Calculated properties

When YRhAl4Ge2 (R-3m) is calculated with r2SCAN meta-GGA, the elastic constant (C11) is 170 GPa, the elastic constant (C12) is 71.1 GPa, the elastic constant (C13) is 53.9 GPa, the elastic constant (C33) is 173 GPa, the elastic constant (C44) is 60.1 GPa and the elastic constant (C14) is 12.6 GPa.
We ran r2SCAN meta-GGA on U2Pd2In (P4/mbm) and found that its elastic constant (C11) is 128 GPa, its elastic constant (C12) is 62.9 GPa, its elastic constant (C13) is 80.2 GPa, its elastic constant (C33) is 121 GPa, its elastic constant (C44) is 41.2 GPa and its elastic constant (C66) is 37.6 GPa.
We ran r2SCAN meta-GGA on monoclinic Sr(N3)F (P21/m) and found that its elastic constant (C44) is 29.0 GPa, its elastic constant (C55) is 25.5 GPa, its elastic constant (C66) is 32.3 GPa, its elastic constant (C15) is -20.0 GPa, its elastic constant (C25) is 4.0 GPa and its elastic constant (C35) is -13.5 GPa.
We ran r2SCAN meta-GGA on tetragonal BaCuIn2Ge (I4mm) and found that its elastic constant (C11) is 88.5 GPa, its elastic constant (C12) is 36.5 GPa, its elastic constant (C13) is 37.6 GPa, its elastic constant (C33) is 93.9 GPa, its elastic constant (C44) is 40.0 GPa and its elastic constant (C66) is 36.9 GPa.
When monoclinic Mg8NiGa2 (C2/m) is calculated with r2SCAN meta-GGA, the elastic constant (C44) is 39.8 GPa, the elastic constant (C55) is 19.3 GPa, the elastic constant (C66) is 24.9 GPa, the elastic constant (C15) is -9.2 GPa, the elastic constant (C25) is 0.2 GPa and the elastic constant (C35) is 10.7 GPa.
When monoclinic Ni2V4O9 (Cc) is calculated with r2SCAN+U, the elastic constant (C11) is 327 GPa, the elastic constant (C12) is 158 GPa, the elastic constant (C13) is 151 GPa, the elastic constant (C22) is 330 GPa, the elastic constant (C23) is 147 GPa and the elastic constant (C33) is 332 GPa.
We ran r2SCAN meta-GGA on Hf2TaVGe2 (Immm) and found that its elastic constant (C44) is 96.0 GPa, its elastic constant (C55) is 93.8 GPa and its elastic constant (C66) is 164 GPa.
When cubic MgRh2Sn (Fm-3m) is calculated with r2SCAN meta-GGA, the elastic constant (C11) is 215 GPa, the elastic constant (C12) is 141 GPa and the elastic constant (C44) is 97.5 GPa.